r2SCAN meta-GGA gives ordered Ba0.25Ca0.75S (No. 65) (+4.5% shear strain between [001] and [100]) a mean distance to the nearest neighbour of 2.843 Å, a shortest distance from Ba to its first shell of neighbours of 3.003 Å and a longest distance from Ba to its first shell of neighbours of 3.126 Å.

r2SCAN meta-GGA gives Al3PtTa2 (No. 166) (on the lattice of Ta2CoAl3) a mean distance to the nearest neighbour of 2.583 Å and a mean distance from the Pt site to its 6 nearest neighbours of 2.448 Å.

HSE06 hybrid DFT predicts that AgCs2Br (No. 123) (on the lattice of Cs2AgI) has a mean distance to the nearest neighbour of 3.964 Å and a mean distance from the Br site to its 8 nearest neighbours of 3.921 Å.

r2SCAN meta-GGA gives Al3Si (No. 221) (on the lattice of Al3Ge) a mean distance to the nearest neighbour of 2.859 Å and a mean distance from the Si site to its 12 nearest neighbours of 2.859 Å.

r2SCAN meta-GGA gives ZnNiPdCa2 (No. 44) (+3% biaxial strain in the (001) plane, other dimensions held) a mean distance to the nearest neighbour of 2.738 Å, a shortest distance from Pd to its first shell of neighbours of 2.637 Å and a longest distance from Pd to its first shell of neighbours of 3.098 Å.

HSE06 hybrid DFT gives double perovskite Sr2AlTaO6 (Fm-3m) (+2.4% uniaxial strain along [001], other dimensions held) a mean distance to the nearest neighbour of 2.100 Å, a shortest distance from Al to its first shell of neighbours of 1.911 Å and a longest distance from Al to its first shell of neighbours of 1.983 Å.

DFT (PBEsol) predicts that Cd2SnS3 (P-3m1) (on the lattice of Pb2SnS3) has a mean distance to the nearest neighbour of 2.902 Å and a mean distance from the Cd site to its 6 nearest neighbours of 2.883 Å.

DFT (PBEsol) gives Al2BP3 (No. 44) (+2.25% biaxial strain in the (001) plane, other dimensions held) a mean distance to the nearest neighbour of 2.142 Å, a shortest distance from Al to its first shell of neighbours of 2.358 Å and a longest distance from Al to its first shell of neighbours of 2.402 Å.

r2SCAN meta-GGA gives Cr3Al (Fm-3m) (on the lattice of Co3Al) (remark: doubtful) a mean distance to the nearest neighbour of 2.449 Å and a mean distance from the Cr site to its 8 nearest neighbours of 2.449 Å.

r2SCAN meta-GGA gives NbAu3 (P63/mmc) (on the lattice of NbPd3) a mean distance to the nearest neighbour of 2.746 Å and a mean distance from the Au site to its 12 nearest neighbours of 2.788 Å.

r2SCAN meta-GGA gives Ga4Zn2InMgBa2 (No. 21) (-1.5% biaxial strain in the (001) plane, other dimensions held) a mean distance to the nearest neighbour of 2.802 Å, a shortest distance from Ba to its first shell of neighbours of 3.423 Å and a longest distance from Ba to its first shell of neighbours of 3.598 Å.

r2SCAN meta-GGA predicts that InGeSb (No. 198) (on the lattice of AuGeSb) has a mean distance to the nearest neighbour of 2.583 Å and a mean distance from the In site to its 6 nearest neighbours of 2.703 Å.

r2SCAN meta-GGA predicts that AlCuNiNb (No. 216) (on the lattice of ZrNiCuAl) has a mean distance to the nearest neighbour of 2.658 Å and a mean distance from the Nb site to its 8 nearest neighbours of 2.658 Å.

r2SCAN meta-GGA gives PtV2 (No. 69) (on the lattice of V2Ni) a mean distance to the nearest neighbour of 2.499 Å and a mean distance from the Pt site to its 12 nearest neighbours of 2.609 Å.

HSE06 hybrid DFT gives SnMgPb2Te4 (No. 160) (+2% biaxial strain in the (11-20) plane, other dimensions held) a mean distance to the nearest neighbour of 3.069 Å, a shortest distance from Te to its first shell of neighbours of 2.921 Å and a longest distance from Te to its first shell of neighbours of 3.448 Å.

r2SCAN meta-GGA gives ordered Ga0.5Al0.5N (No. 123) (+3% uniaxial strain along [100], other dimensions held) a mean distance to the nearest neighbour of 2.070 Å, a shortest distance from Ga to its first shell of neighbours of 2.070 Å and a longest distance from Ga to its first shell of neighbours of 2.099 Å.